RbLaTl2Br6 (R3); AM05 (remark: doubtful: it includes the strain energy of another functional's geometry); energy of formation: -1.53 eV per atom
HfFe4Pd (F-43m); WC; energy of formation: -0.24 eV per atom
cubic TaGaF6 (Fm-3m, No. 225); MS-PBEl; energy of formation: -2.72 eV per atom
rhombohedral VB2 (R-3m, No. 166); vdW-DF-cx (remark: doubtful: it includes the strain energy of another functional's geometry); energy of formation: -0.67 eV per atom [lab value: VB2 (P6/mmm): formation enthalpy = -203.8 kJ/mol (298.15 K)]
cubic HfSi (Fm-3m, No. 225); PET-OMAD-S (machine-learned potential); energy of formation: -0.62 eV per atom [lab value: HfSi (Pnma): formation enthalpy = -142.26 kJ/mol]
Mg4IrAuSn2 (P-6m2); HSE06 (remark: doubtful: it includes the strain energy of another functional's geometry); energy of formation: -0.40 eV per atom
MgCd2ZnO4 (R3m); optB86b-vdW (remark: doubtful: it includes the strain energy of another functional's geometry); energy of formation: -1.62 eV per atom
orthorhombic Li2VI3F (Immm, No. 71); HSE06; energy of formation: -1.56 eV per atom
trigonal ordered W0.5Mo0.5Al5 (P312, No. 149); PET-OMat-S (machine-learned potential); energy of formation: -0.19 eV per atom
orthorhombic BaSn2F6 (Immm, No. 71); OFR2 (remark: doubtful: it includes the strain energy of another functional's geometry); energy of formation: -2.69 eV per atom
BaO3 (Aea2); optB88-vdW; energy of formation: -1.84 eV per atom
K2PbTiTe4 (P2/m); HSE06; energy of formation: -0.85 eV per atom
rhombohedral LuInTe2 (R3m, No. 160); N12; energy of formation: -0.77 eV per atom
cubic NbRuBi (F-43m, No. 216); r²SCAN; energy of formation: -0.15 eV per atom
orthorhombic TiMo2Ru (Immm, No. 71); PET-MAD-S 1.6 (machine-learned potential); energy of formation: -0.26 eV per atom
tetragonal Na2LiPSe4 (I-4, No. 82); PET-OMat-S (machine-learned potential); energy of formation: -0.76 eV per atom
ZrZnCu4 (F-43m); PBEsol; energy of formation: -0.18 eV per atom
tetragonal K2Ba2BiSb (P-4m2, No. 115), superlattice period 1 + 1; r2SCAN+D4; energy of formation: -0.91 eV per atom
orthorhombic MgMn2Au2Sn (Imm2, No. 44); r2SCAN+rVV10 (remark: not the ground state); energy of formation: -0.13 eV per atom
orthorhombic AlInAsBi (Pmm2, No. 25); r2SCAN+SOC; energy of formation: -0.20 eV per atom
monoclinic ZrNbW2C2 (Pm, No. 6); LDA (remark: doubtful: it includes the strain energy of another functional's geometry); energy of formation: -0.38 eV per atom
tetragonal Ni2CuIn (I-4m2, No. 119); PBEsol; energy of formation: -0.04 eV per atom
tetragonal LaFeGa5 (P4/mmm, No. 123); HSE06 (remark: not the ground state; doubtful); energy of formation: -0.17 eV per atom
monoclinic In3Ga3Sb2AsP3 (Cm, No. 8); r²SCAN; energy of formation: -0.30 eV per atom
rhombohedral Hf2CS (R-3m, No. 166); r²SCAN; energy of formation: -1.44 eV per atom
orthorhombic ordered BaHf0.5Ti0.5RhP2 (C222, No. 21); HSE06; energy of formation: -1.22 eV per atom
CaAg5 (P6/mmm); MS-B86bl; energy of formation: -0.18 eV per atom
CsInMo2O8 (P-3m1); HSE06; energy of formation: -1.99 eV per atom
tetragonal OsGaTl (I4mm, No. 107); vdW-DF-cx (remark: doubtful: it includes the strain energy of another functional's geometry); energy of formation: 0.50 eV per atom
monoclinic ordered Ti2P0.5As0.5Bi (P2/m, No. 10); HSE06; energy of formation: -0.66 eV per atom
triclinic HfSe2Br2 (P-1, No. 2); LDA; energy of formation: -1.34 eV per atom
trigonal AlBP2 (P3m1, No. 156); r²SCAN; energy of formation: -0.31 eV per atom